First-principles data

DFT-PBEsol gives AuNiPdZn$_3$ (I4/mmm) (remark: doubtful: the cell and its end members may not have kept one structure) an energy of mixing from NiAu2Zn3 and NiPd2Zn3 in the P4/mmm structure of -6.247 meV/atom.